r²SCAN with HSE06's shift run on amorphous Ge22Sb36P11S31 (at.%) (remark: a learned potential made the glass) finished: index of refraction at 1550 nm = 4.213
r²SCAN+rVV10 run on amorphous Si0.51B0.49O1.39N0.24 (remark: a learned potential made the glass) finished: density ρ = 2.135 g/cm3, elastic modulus (E) = 58.2 GPa, average cation coordination number = 3.46, mean bond length ⟨d⟩ = 1.535 Å, ΔEf = -2.43 eV atom⁻¹
r²SCAN+D3 run on amorphous Ge21S79 (at.%) (remark: a learned potential made the glass) finished: theoretical energy gap excluding band tails = 2.45 eV
r²SCAN with HSE06's shift run on amorphous (HfO2)0.78(Lu2O3)0.22 (remark: a learned potential made the glass) finished: theoretical Eg (Tauc) = 5.40 eV, index of refraction at 633 nm = 2.055
r²SCAN run on Co77Nb8B15 glass (at.%) (remark: a learned potential made the glass) finished: density ρ = 8.505 g/cm3, mean coordination number (MCN) = 12.2, mean bond length ⟨d⟩ = 2.467 Å, ΔEf = 0.0389 eV atom⁻¹
r²SCAN run on Co77Si13P10 glass (at.%) (remark: a learned potential made the glass) finished: density ρ = 7.920 g/cm3, mean coordination number (MCN) = 12.1, mean bond length ⟨d⟩ = 2.487 Å, ΔEf = -0.115 eV atom⁻¹
a learned potential run on amorphous Ta0.38Si0.37Y0.25O1.28N0.52 finished: density ρ = 5.581 g/cm3, atom density = 72.90 atoms/nm³, average cation coordination number = 5.21
r²SCAN with HSE06's shift run on amorphous (SiO2)0.974(Li2O)0.026 (remark: a learned potential made the glass) finished: theoretical Eg (Tauc) = 7.72 eV, index of refraction at 633 nm = 1.474
r²SCAN+rVV10 run on amorphous (SiO2)0.675(La2O3)0.25(ZrO2)0.075 (remark: a learned potential made the glass) finished: density ρ = 4.383 g/cm3, elastic modulus (E) = 78.1 GPa, average cation coordination number = 5.43, mean bond length ⟨d⟩ = 2.137 Å, ΔEf = -3.37 eV atom⁻¹
r²SCAN run on amorphous (Al2O3)0.328(Y2O3)0.291(SiO2)0.235(TiO2)0.146 (remark: a learned potential made the glass) finished: formation energy E_f = -3.361 eV atom⁻¹
r²SCAN with HSE06's shift run on amorphous (ZnO)0.55(SiO2)0.28(SnO2)0.17 (remark: a learned potential made the glass) finished: index of refraction at 633 nm = 1.836
r²SCAN run on amorphous (SiO2)0.682(K2O)0.176(BaO)0.071(GeO2)0.071 (remark: a learned potential made the glass) finished: εs = 5.83
r²SCAN run on amorphous Sb40Te9Se10S41 (at.%) (remark: a learned potential made the glass) finished: εs = 25.9
r²SCAN run on amorphous Sn11Te44Se45 (at.%) (remark: a learned potential made the glass) finished: εs = 20.4
a learned potential run on amorphous As22Ga15Ge9S54 finished: density ρ = 3.297 g/cm3, atom density = 39.09 atoms/nm³, average CN = 2.799
r²SCAN with HSE06's shift run on amorphous (SiO2)0.571(La2O3)0.143(ZrO2)0.286 (remark: a learned potential made the glass) finished: theoretical Eg (Tauc) = 5.80 eV, index of refraction at 633 nm = 1.813